When a neutral indium vacancy (V_In) (site 2 of 2) in Zn3In2Ge3N8 [No. 35] (32-atom cell) is calculated with DFT-HSE06, the density of states within about 0.4 eV of the Fermi level is 0.147 states/eV per atom.
We ran HSE03 on Mo3VS3Se5 [P3m1] and found that its largest spin moment on one atom is 1.185 μB.
When Zn substituting for Cu in Ba2Cu2Cd2S5 [C2/m] (1 in 6) is calculated with DFT-r2SCAN, the substitution energy is 0.43 eV.
We ran rev-vdW-DF2 on a neutral germanium vacancy (V_Ge) (9-fold site) in LaRh6Ge4 [No. 187] (33-atom cell, from the pure elements) (remark: doubtful: it includes the strain energy of another functional's geometry) and found that its defect formation energy is 3.34 eV.
We ran PET-MAD-S 1.6 (machine-learned potential) on a (110)-oriented surface of Ta5W4Cu [No. 123] (4.5 Å film) and found that its surface energy is 2.92 J/m².
When a neutral Se interstitial in MgIn5Se8 [I-4m2] (28-atom cell) is calculated with DFT-r2SCAN, the density of states within about 0.4 eV of the Fermi level is 0.082 states/eV per atom.
We ran HISS on PdFe3CuNi2 [P1] (remark: doubtful: it includes the strain energy of another functional's geometry) and found that its energy of mixing from PdCu4Ni2 and PdFe4Ni2 in the P-1 structure is -75.42 meV/atom.
We ran DFT-r2SCAN on Ra2MnF6 [No. 164] and found that its lattice constant a is 6.009 Å and its lattice constant c is 4.601 Å.